Computed values

compound, symmetry, system, functional, remark, result
one Xe atom on free-standing graphene with a six-atom hole (one ring) whose 6 rim atoms are replaced by N, -, -, RPBE-D3(0) on r²SCAN+rVV10 geometries, r2SCAN+rVV10 missed its lab check on the few such cases measured, physisorption energy (negative if bound) -0.196 eV
amorphous oxide of In and Ga in the atomic ratio 1:1, -, "H atom (of a hydroxyl; nearest O at 0.980 and 1.88 Å; its O has Ga at 2.06 Å (which has 5 O), In at 2.25 Å (5 O)) at interstitial H (charge -1; as a hydroxyl; nearest metals Ga at 2.5 Å, In at 2.6 Å, Ga at 2.8 Å, In at 3.2 Å and In at 3.3 Å)", LAK on r²SCAN geometries, "such values missed their lab check, which had only other elements; a learned potential made the glass; metals trap two of the electrons, and in HSE06 such forms are almost never as stable as charge +1", ²H quadrupole coupling constant C_Q 0.249 MHz; asymmetry ηQ of the quadrupole coupling tensor 0.04
gaseous cod⁺, -, "doublet, cation of: 1,5-cyclooctadiene", ωB97X-D3(BJ), -, least positive Hirshfeld (stockholder) charge carried by any one CH group 0.14 e; highest Hirshfeld charge on any CH group 0.15 e; least positive Hirshfeld (stockholder) charge carried by any one CH2 group 0.10 e; highest Hirshfeld charge on any CH2 group 0.11 e; min. Hirshfeld spin on one CH group 0.21; highest spin population of a single CH unit from Hirshfeld analysis 0.25
EI fragmentation GaH2(NH2) + e⁻ → [NH2]⁺ + GaH2 + 2e⁻ (gas phase), -, -, CCSD(T)//ωB97X-D3(BJ), not checked against measurements, thermodynamic energy threshold E_thr at 0 K 15.17 eV
amorphous phase of In-Ga-Zn-O with 1:1:2 cation stoichiometry, -, "O atom (bonded to 1 In and 2 Zn; 2.94 Å from the defect) at interstitial H (charge -1; as H on metal; nearest metals Zn at 1.7 Å, Zn at 1.9 Å, In at 2.2 Å, Zn at 2.7 Å and Ga at 3.5 Å)", DFT-r2SCAN, "not checked against measurements; a learned potential made the glass; usually not the lowest form at this charge; without the cell's charged background, about 0.2 eV higher per unit of positive charge; with the core hole its sign may differ", initial-state O 1s core-level shift (CLS) from the mean O binding energy in the defect-free film -0.67 eV; initial-state ΔBE(O 1s) vs. the same atom without the defect -0.29 eV
BaNiSn3, "I4mm, tetragonal", at the r2SCAN equilibrium geometry, DFT-r2SCAN, -, "ρ₀λ product along a (constant mean free path approximation) 17.7 ×10⁻¹⁶ Ω m²; resistivity–mean free path product for transport along c, constant-λ approximation 25.7 ×10⁻¹⁶ Ω m²; constant-mean-free-path ρλ (harmonic mean over the three principal axes) 19.7 ×10⁻¹⁶ Ω m²"
O vacancy with added 2 F near the interface of orthorhombic Hf0.5Zr0.5O2(100) on amorphous SiO2, -, "d = 0.7 Å from interface 1, in the o-Hf0.5Zr0.5O2 region", HISS, one site in one model; shallow levels aren't counted, stable charge across the gap of orthorhombic Hf0.5Zr0.5O2 0.00 e
monoclinic HfO2, -, "C_O defect, on O bonded to 3 Hf at 2.08 Å on average, magnetization 0 μB per cell at charge +4 and 1 μB per cell at charge +3, not the lowest-energy form at charge +3", DFT-HSE06, "it has rearranged away from the named sites; such barriers missed their lab check, and real ones can be far lower", "classical electron capture barrier at charge +4 from the configuration coordinate diagram 1.19 eV; ΔEb for e⁻ capture (Marcus), initial charge state +4 0.39 eV"
*AlH2(CH3) → *AlH2 + *CH3 on the Al-terminated (110) facet of Al3Ti, -, -, r²SCAN+rVV10//rev-vdW-DF2, the same calculation in rev-vdW-DF2 missed its lab check; the top lies below the separated reactants or products, reaction barrier measured from the adsorbed reactant 0.57 eV; energy of the activated complex relative to the reactant in the gas phase -1.64 eV
a single Cu adatom at a B step (with a triangular microfacet) of Ir(111), -, -, DFT-PBEsol, -, E(step foot) − E(terrace) -0.709 eV
O interstitial near the interfaces of a HfO2/SiO2/Si(001) gate stack, -, "0.6 Å into Si, measured from interface 1, the upper (001) Si face in contact with SiO2, 2 Si bonds (q = 0), 2 Si bonds (q = -2)", DFT-HSE06, one site in one model; not converged with the cell's size; this method missed its lab check, effective U for charge state -1 -3.61 eV
C, Fd-3m, Li on C's site, DFT-r2SCAN, -, "minimum Li–C interatomic distance in charge state +1 1.72 Å; off-center distance of the Li dopant, charge state +1 0.47 Å; minimum Li–C interatomic distance in charge state -2 1.69 Å; off-center distance of the Li dopant, charge state -2 0.15 Å; minimum Li–C interatomic distance in charge state -3 1.71 Å; off-center distance of the Li dopant, charge state -3 0.01 Å"